DFT results

With optB88-vdW on rev-vdW-DF2 geometries, we obtain for an ordered monolayer of the alcohol C12H26O (R-OH → RO* + ½ H2, R = dodecyl) on bare Au(111) surface (2-molecule cell, 3.92 molecules/nm²) (remark: not checked against measurements; without the herringbone reconstruction) a SAM formation energy per molecule vs the unfunctionalized surface and gas-phase precursor (negative if exothermic) of -0.51 eV.
With r2SCAN+rVV10 on rev-vdW-DF2 geometries, we obtain for an ordered monolayer of the amine C12H27N (R-NH2 → RNH2*, R = dodecyl) on clean AlN(10-10) surface (2-molecule cell, 2.59 molecules/nm²) (remark: not checked against measurements; protons moved, so the layer isn't quite the equation's product) a SAM formation energy per molecule vs the unfunctionalized surface and gas-phase precursor (negative if exothermic) of -3.55 eV.
Calculations on an ordered monolayer of the phosphonic acid C6H7O3P (R-PO(OH)2 → RPO3H* + ½ H2, R = phenyl) on bare Pt(111) (4.28 molecules per nm², 2 per cell) with BEEF-vdW on rev-vdW-DF2 geometries (remark: not checked against measurements) yield a SAM formation energy per molecule vs the unfunctionalized surface and gas-phase precursor (negative if exothermic) of -0.52 eV and a work function of the unfunctionalized surface of 5.92 eV.
With BEEF-vdW on rev-vdW-DF2 geometries, we obtain for an ordered monolayer of the carboxylic acid C12H22O2 (R-COOH → RCOO* + ½ H2, R = undec-10-enyl) on bare W(110) surface (1-molecule cell, 4.72 molecules/nm²) (remark: not checked against measurements; a carboxylate has bent over, and binds through its carbon too) a SAM formation energy per molecule vs the unfunctionalized surface and gas-phase precursor (negative if exothermic) of -2.26 eV.
Calculations on an ordered monolayer of the thiol C11H25NS (R-SH → RS* + ½ H2, R = 11-aminoundecyl) on bare Ta(110) surface (1-molecule cell, 4.35 molecules/nm²) with BEEF-vdW on rev-vdW-DF2 geometries (remark: not checked against measurements) yield a SAM formation energy per molecule vs the unfunctionalized surface and gas-phase precursor (negative if exothermic) of -3.33 eV and a work function of the unfunctionalized surface of 5.01 eV.
Calculations on an ordered monolayer of the carboxylic acid C13H23F3O2 (R-COOH → RCOO* + H*, R = 12,12,12-trifluorododecyl, H* on a surface anion) on bare wurtzite ZnO(10-10) (2.39 molecules per nm², 2 per cell) with BEEF-vdW on rev-vdW-DF2 geometries (remark: not checked against measurements) yield a SAM formation energy per molecule vs the unfunctionalized surface and gas-phase precursor (negative if exothermic) of -3.03 eV.
Calculations on an ordered monolayer of the thiol C12H10S (R-SH → RS* + ½ H2, R = biphenyl-4-yl) on clean RuAl(110) surface (2-molecule cell, 3.99 molecules/nm²) with rev-vdW-DF2 (remark: not checked against measurements; r2SCAN+rVV10's magnetism here may be an artefact) yield a SAM formation energy per molecule vs the unfunctionalized surface and gas-phase precursor (negative if exothermic) of -2.73 eV, a grafting energy per unit area from the vapour onto the ungrafted surface (negative = favourable) of -10.9 eV/nm² and a work function of the unfunctionalized surface of 4.94 eV.
Calculations on an ordered monolayer of the amine C18H39N (R-NH2 → RNH2*, R = octadecyl) on clean MgO(100) surface (2-molecule cell, 4.55 molecules/nm²) with BEEF-vdW on rev-vdW-DF2 geometries (remark: not checked against measurements) yield a SAM formation energy per molecule vs the unfunctionalized surface and gas-phase precursor (negative if exothermic) of -1.58 eV.
Calculations on an ordered monolayer of the carboxylic acid C7H5F9O2 (R-COOH → RCOO* + ½ H2, R = 1H,1H,2H,2H-perfluorohexyl) on bare Cu(100) surface (1-molecule cell, 3.16 molecules/nm²) with rev-vdW-DF2 (remark: not checked against measurements) yield a SAM formation energy per molecule vs the unfunctionalized surface and gas-phase precursor (negative if exothermic) of -1.28 eV, a grafting energy per unit area from the vapour onto the ungrafted surface (negative = favourable) of -4.0 eV/nm² and a work function of the unfunctionalized surface of 4.81 eV.
Calculations on an ordered monolayer of the thiol C11H25NS (R-SH → RS* + ½ H2, R = 11-aminoundecyl) on clean NiAl(110) surface (2-molecule cell, 3.46 molecules/nm²) with rev-vdW-DF2 (remark: not checked against measurements) yield a SAM formation energy per molecule vs the unfunctionalized surface and gas-phase precursor (negative if exothermic) of -2.12 eV, a grafting energy per unit area from the vapour onto the ungrafted surface (negative = favourable) of -7.3 eV/nm² and a work function of the unfunctionalized surface of 4.92 eV.
With r2SCAN+rVV10 on rev-vdW-DF2 geometries, we obtain for an ordered monolayer of the phosphonic acid C18H39O3P (R-PO(OH)2 → RPO3H* + ½ H2, R = octadecyl) on bare Ir(111) surface (1-molecule cell, 3.93 molecules/nm²) (remark: not checked against measurements; a thicker slab probably binds a little more strongly) a SAM formation energy per molecule vs the unfunctionalized surface and gas-phase precursor (negative if exothermic) of -2.99 eV.
Calculations on an ordered monolayer of the phosphonic acid C6H7O3P (R-PO(OH)2 → RPO3H* + H*, R = phenyl, H* on a surface anion) on pristine (110) surface of rutile GeO2 (1-molecule cell, 2.8 molecules/nm²) with BEEF-vdW on rev-vdW-DF2 geometries (remark: not checked against measurements; sensitive to the slab's thickness) yield a SAM formation energy per molecule vs the unfunctionalized surface and gas-phase precursor (negative if exothermic) of -2.51 eV.
Calculations on an ordered monolayer of the aminosilane C10H17NSi (O-H* + R-SiMe2(NMe2) → O-SiMe2R* + HNMe2, R = phenyl) on Si(111), with one OH on each top Si atom (2-molecule cell, 3.13 molecules/nm²) with r2SCAN+rVV10 on rev-vdW-DF2 geometries (remark: not checked against measurements; includes a rearrangement of the surface) yield a SAM formation energy per molecule vs the unfunctionalized surface and gas-phase precursor (negative if exothermic) of -0.70 eV.
With optB88-vdW on rev-vdW-DF2 geometries, we obtain for an ordered monolayer of the sulfonic acid C12H26O3S (R-SO3H → RSO3* + ½ H2, R = dodecyl) on bare Al(111) surface (1-molecule cell, 4.84 molecules/nm²) (remark: not checked against measurements; a thicker slab binds a little more weakly) a SAM formation energy per molecule vs the unfunctionalized surface and gas-phase precursor (negative if exothermic) of -3.51 eV.
Calculations on an ordered monolayer of the carboxylic acid C7H6O2 (R-COOH → RCOO* + ½ H2, R = phenyl) on bare WC(0001), ending in W (1-molecule cell, 3.42 molecules/nm²) with optB88-vdW on rev-vdW-DF2 geometries (remark: not checked against measurements) yield a SAM formation energy per molecule vs the unfunctionalized surface and gas-phase precursor (negative if exothermic) of -2.31 eV.
With r2SCAN+rVV10 on rev-vdW-DF2 geometries, we obtain for an ordered monolayer of the thiol C6HF5S (R-SH → RS* + H*, R = pentafluorophenyl, H* on a surface anion) on bare monoclinic ZrO2(-111) (3.38 molecules per nm², 3 per cell) (remark: not checked against measurements) a SAM formation energy per molecule vs the unfunctionalized surface and gas-phase precursor (negative if exothermic) of -1.86 eV.
With rev-vdW-DF2, we obtain for an ordered monolayer of the alcohol C8H18O (R-OH → RO* + H*, R = octyl, H* on a surface anion) on pristine (110) surface of rutile SnO2 (2-molecule cell, 4.66 molecules/nm²) (remark: not checked against measurements; sensitive to the slab's thickness; protons moved, so the layer isn't quite the equation's product) a SAM formation energy per molecule vs the unfunctionalized surface and gas-phase precursor (negative if exothermic) of -1.88 eV and a grafting energy per unit area from the vapour onto the ungrafted surface (negative = favourable) of -8.8 eV/nm².
Calculations on an ordered monolayer of the sulfonic acid C18H38O3S (R-SO3H → RSO3* + H*, R = octadecyl, H* on a surface anion) on bare GaN(10-10) (3.04 molecules per nm², 1 per cell) with BEEF-vdW on rev-vdW-DF2 geometries (remark: not checked against measurements) yield a SAM formation energy per molecule vs the unfunctionalized surface and gas-phase precursor (negative if exothermic) of -4.81 eV.
With rev-vdW-DF2, we obtain for an ordered monolayer of the phosphonic acid C11H25O3P (R-PO(OH)2 → RPO3H* + ½ H2, R = undecyl) on bare Rh(111) (4.6 molecules per nm², 2 per cell) (remark: not checked against measurements) a SAM formation energy per molecule vs the unfunctionalized surface and gas-phase precursor (negative if exothermic) of -2.33 eV, a grafting energy per unit area from the vapour onto the ungrafted surface (negative = favourable) of -10.7 eV/nm² and a work function of the unfunctionalized surface of 5.46 eV.
With r2SCAN+rVV10 on rev-vdW-DF2 geometries, we obtain for an ordered monolayer of the amine C12H27N (R-NH2 → RNH2*, R = dodecyl) on bare ZrN(100) (3.82 molecules per nm², 2 per cell) (remark: not checked against measurements) a SAM formation energy per molecule vs the unfunctionalized surface and gas-phase precursor (negative if exothermic) of -2.02 eV and a work function of the unfunctionalized surface of 2.29 eV.
Calculations on an ordered monolayer of the alkene C20H40 (Ge-H* + R-CH=CH2 → Ge-CH2CH2R*, R = octadecyl) on H–Ge(111) (one H on each surface Ge) (2-molecule cell, 4.81 molecules/nm²) with r2SCAN+rVV10 on rev-vdW-DF2 geometries (remark: not checked against measurements) yield a SAM formation energy per molecule vs the unfunctionalized surface and gas-phase precursor (negative if exothermic) of -2.98 eV.
With rev-vdW-DF2, we obtain for an ordered monolayer of the thiol C2H6S (R-SH → RS* + H*, R = ethyl, H* on a surface anion) on pristine (110) surface of rutile TiO2 (2-molecule cell, 3.49 molecules/nm²) (remark: not checked against measurements; sensitive to the slab's thickness; protons moved, so the layer isn't quite the equation's product) a SAM formation energy per molecule vs the unfunctionalized surface and gas-phase precursor (negative if exothermic) of -1.02 eV and a grafting energy per unit area from the vapour onto the ungrafted surface (negative = favourable) of -3.6 eV/nm².
Calculations on an ordered monolayer of the silanetriol C10H7F17O3Si (O-H* + R-Si(OH)3 → O-Si(OH)2R* + H2O, R = 1H,1H,2H,2H-perfluorodecyl) on OH-terminated 4H-SiC(0001), one OH per outermost Si atom (1-molecule cell, 2.44 molecules/nm²) with r2SCAN+rVV10 on rev-vdW-DF2 geometries (remark: not checked against measurements; on the hexagonally stacked one of this polytype's two terraces; the silanes aren't cross-linked) yield a SAM formation energy per molecule vs the unfunctionalized surface and gas-phase precursor (negative if exothermic) of -1.50 eV.
With rev-vdW-DF2, we obtain for an ordered monolayer of the thiol C4H10S (R-SH → RS* + ½ H2, R = butyl) on bare Pd(111) surface (1-molecule cell, 3.81 molecules/nm²) (remark: not checked against measurements; r2SCAN+rVV10's magnetism here may be an artefact) a SAM formation energy per molecule vs the unfunctionalized surface and gas-phase precursor (negative if exothermic) of -1.91 eV, a grafting energy per unit area from the vapour onto the ungrafted surface (negative = favourable) of -7.3 eV/nm² and a work function of the unfunctionalized surface of 5.61 eV.
With BEEF-vdW on rev-vdW-DF2 geometries, we obtain for an ordered monolayer of the sulfonic acid C6H6O3S (R-SO3H → RSO3* + H*, R = phenyl, H* on a surface anion) on clean RuO2(110) surface (1-molecule cell, 2.55 molecules/nm²) (remark: not checked against measurements; r2SCAN+rVV10's magnetism here may be an artefact; without spin, though the layer may be magnetic) a SAM formation energy per molecule vs the unfunctionalized surface and gas-phase precursor (negative if exothermic) of -2.84 eV.
With optB88-vdW on rev-vdW-DF2 geometries, we obtain for an ordered monolayer of the carboxylic acid C8H8O2 (R-COOH → RCOO* + H*, R = benzyl, H* on a surface anion) on adsorbate-free monoclinic HfO2(001) surface (2-molecule cell, 3.79 molecules/nm²) (remark: not checked against measurements; the surface may rebuild to a lower form; includes a rearrangement of the surface) a SAM formation energy per molecule vs the unfunctionalized surface and gas-phase precursor (negative if exothermic) of -3.06 eV.
Calculations on an ordered monolayer of the aminosilane C10H12F5NSi (O-H* + R-SiMe2(NMe2) → O-SiMe2R* + HNMe2, R = pentafluorophenyl) on α-quartz SiO2(0001) slab with a geminal hydroxyl coverage of 9.7 OH/nm² (2-molecule cell, 1.95 molecules/nm²) with BEEF-vdW on rev-vdW-DF2 geometries (remark: not checked against measurements) yield a SAM formation energy per molecule vs the unfunctionalized surface and gas-phase precursor (negative if exothermic) of -0.80 eV.
With optB88-vdW on rev-vdW-DF2 geometries, we obtain for an ordered monolayer of the carboxylic acid C7HF5O2 (R-COOH → RCOO* + H*, R = pentafluorophenyl, H* on a surface anion) on adsorbate-free monoclinic WO3(001) surface (2-molecule cell, 3.69 molecules/nm²) (remark: not checked against measurements; protons moved, so the layer isn't quite the equation's product) a SAM formation energy per molecule vs the unfunctionalized surface and gas-phase precursor (negative if exothermic) of -1.76 eV.
With optB88-vdW on rev-vdW-DF2 geometries, we obtain for an ordered monolayer of the amine C4H11N (R-NH2 → RNH2*, R = butyl) on uncoated W2N(001) in the tetragonal β-Mo2N structure type (2-molecule cell, 3.64 molecules/nm²) (remark: not checked against measurements; the uncoated surface has a lower, rebuilt form) a SAM formation energy per molecule vs the unfunctionalized surface and gas-phase precursor (negative if exothermic) of -1.72 eV.
Calculations on an ordered monolayer of the phosphonic acid C12H27O3P (R-PO(OH)2 → RPO3* + H2, R = dodecyl) on bare Ni(111) surface (1-molecule cell, 3.21 molecules/nm²) with optB88-vdW on rev-vdW-DF2 geometries (remark: not checked against measurements) yield a SAM formation energy per molecule vs the unfunctionalized surface and gas-phase precursor (negative if exothermic) of -2.17 eV.
Calculations on an ordered monolayer of the thiol C18H38S (R-SH → RS* + ½ H2, R = octadecyl) on clean TiC(100) surface (1-molecule cell, 3.57 molecules/nm²) with optB88-vdW on rev-vdW-DF2 geometries (remark: not checked against measurements) yield a SAM formation energy per molecule vs the unfunctionalized surface and gas-phase precursor (negative if exothermic) of -2.96 eV.
With BEEF-vdW on rev-vdW-DF2 geometries, we obtain for an ordered monolayer of the phosphonic acid C8H19O3P (R-PO(OH)2 → RPO3H* + ½ H2, R = octyl) on bare Nb(110) surface (2-molecule cell, 3.72 molecules/nm²) (remark: not checked against measurements) a SAM formation energy per molecule vs the unfunctionalized surface and gas-phase precursor (negative if exothermic) of -3.18 eV and a work function of the unfunctionalized surface of 4.68 eV.